- HCOOH* + Cl* → HCOO* + HCl* on Ir(111) predosed to 7.8 Cl per nm², surface cell area 1.03 nm²: optB88-vdW//rev-vdW-DF2 (remark: the same calculation in rev-vdW-DF2 missed its lab check on clean surfaces' barriers; the search may have missed a lower arrangement of the layer) activation barrier from the separately adsorbed reactants 0.76 eV, reverse activation barrier from the separately adsorbed products 0.63 eV